Calculated properties

With HSE, we obtain for the Sr-Zn-Cd-Bi compound Sr₄ZnCdBi₄ [Cm] an ω_max(Γ) of the simulation cell of 147.1 cm⁻¹ and a formation energy referenced to the Cmc21 phases of Sr₂CdBi₂ and Sr₂ZnBi₂ of 2.160 meV per atom.
Calculations on SiGe3S4Se4 [P1] with r²SCAN yield an ω_max(Γ) of the simulation cell of 512.0 cm⁻¹ and a formation energy referenced to the Cc phases of GeSSe and SiSSe of -1.790 meV per atom.
With GGA-PBEsol, we obtain for Mo₃WO₁₂ (molybdenum tungsten oxide) [P4] an ω_max(Γ) of the simulation cell of 1027 cm⁻¹.
Calculations on Zn₄CdMgSe₂Te₄ [C222] with HSE yield an ω_max(Γ) of the simulation cell of 285.9 cm⁻¹ and a formation energy referenced to the I4̄m2 phases of CdZn₂SeTe₂ and MgZn₂SeTe₂ of -0.493 meV per atom.
With HSE06+D3, we obtain for Ba2I3Br [P-4m2] an ω_max(Γ) of the simulation cell of 98.81 cm⁻¹ and a formation energy referenced to the Fm3̄m phases of BaI₂ and BaBr₂ of 17.77 meV per atom.
Calculations on Zn₃CdSe₄ (zinc cadmium selenide) [Amm2] with Stillinger-Weber (force field) yield an ω_max(Γ) of the simulation cell of 372.9 cm⁻¹ and a formation energy referenced to the P42/mnm phases of CdSe and ZnSe of 12.38 meV per atom.
With r2SCAN+D3(BJ), we obtain for ZrVBr₆ (zirconium vanadium bromide) [P3̄1m] (under 3 GPa pressure) an ω_max(Γ) of the simulation cell of 290.2 cm⁻¹ and a maximum local spin moment of 2.460 μ_B.
With HSE, we obtain for NiPdSi4 [P4/mmm] an ω_max(Γ) of the simulation cell of 410.9 cm⁻¹.
Calculations on Rb₂FrI₂Br [Cm] with r²SCAN yield an ω_max(Γ) of the simulation cell of 94.55 cm⁻¹ and a formation energy referenced to the P3̄m1 phases of FrRb₂Br₃ and FrRb₂I₃ of 7.839 meV per atom.
Calculations on the Sc-Ti-In compound Sc₂TiIn₃ [P4/mmm] with r²SCAN (remark: doubtful: the cells may be in different spin or electronic states, so their differences needn't come from the stated change) yield an ω_max(Γ) of the simulation cell of 249.8 cm⁻¹.
With GGA-PBEsol, we obtain for RbVCl₃ (rubidium vanadium chloride) [P6₃/mmc] (remark: not the ground state; doubtful: the cells may be in different spin or electronic states, so their differences needn't come from the stated change) an ω_max(Γ) of the simulation cell of 320.1 cm⁻¹.
With r²SCAN, we obtain for GaSbO₄ [P2/c] an ω_max(Γ) of the simulation cell of 783.4 cm⁻¹.
Calculations on In3GaN2Sb2 [Cm] with r²SCAN (remark: doubtful: differences from other cells or methods may come from unequal k-meshes, smearings or other settings) yield an ω_max(Γ) of the simulation cell of 516.4 cm⁻¹.
Calculations on TiS₃ (titanium sulfide) [P2₁/m] with r2SCAN+D3(BJ) yield an ω_max(Γ) of the simulation cell of 572.0 cm⁻¹.
Calculations on Y₂S₃ (yttrium sulfide) [C2/c] with GGA-PBEsol yield an ω_max(Γ) of the simulation cell of 318.2 cm⁻¹.
With r²SCAN, we obtain for OsAlCl₆ (osmium aluminum chloride) [R3̄m] (lattice parameters set to OsTlCl₆ values) an ω_max(Γ) of the simulation cell of 410.8 cm⁻¹ and a maximum local spin moment of 1.790 μ_B.
With r²SCAN, we obtain for SnPb₃Se₃S [Cm] an ω_max(Γ) of the simulation cell of 177.5 cm⁻¹ and a formation energy referenced to the C2/m phases of Pb₃SnS₄ and Pb₃SnSe₄ of 3.551 meV per atom.
Calculations on CaCdAl₈O₁₄ (calcium cadmium aluminum oxide) [C2] with r²SCAN yield an ω_max(Γ) of the simulation cell of 933.3 cm⁻¹ and a formation energy referenced to the C2/c phases of CaAl₄O₇ and CdAl₄O₇ of 1.982 meV per atom.
With GGA-PBEsol, we obtain for TiSnO₄ (titanium tin oxide) [I4₁md] an ω_max(Γ) of the simulation cell of 755.8 cm⁻¹ and a formation energy referenced to the P42/mnm phases of TiO₂ and SnO₂ of 44.74 meV per atom.
Calculations on ZnPSeS₂ [P1̄] with HSE06+D3 yield an ω_max(Γ) of the simulation cell of 582.5 cm⁻¹ and a formation energy referenced to the R3̄ phases of ZnPS₃ and ZnPSe₃ of 3.406 meV per atom.
With r²SCAN, we obtain for ZrCs₂BrCl₅ [Cm] an ω_max(Γ) of the simulation cell of 312.2 cm⁻¹ and a formation energy referenced to the P3̄m1 phases of Cs₂ZrCl₆ and Cs₂ZrBr₆ of 2.790 meV per atom.
With PET-MAD-S 1.6 (machine-learned potential), we obtain for VReAs [P4/nmm] an ω_max(Γ) of the simulation cell of 361.7 cm⁻¹.
With SevenNet-l3i5 (machine-learned potential), we obtain for NiO (nickel oxide) [R3̄m] (under uniaxial strain of -2.25% in the [112̄0] direction, other dimensions fixed) an ω_max(Γ) of the simulation cell of 407.6 cm⁻¹, a ΔE vs. the undeformed cell of 4.033 meV per atom and a uniaxial tensile stress (negative in compression) of -6.223 GPa.
With GGA-PBEsol, we obtain for Zr₂N₂O [C2/m] an ω_max(Γ) of the simulation cell of 674.7 cm⁻¹.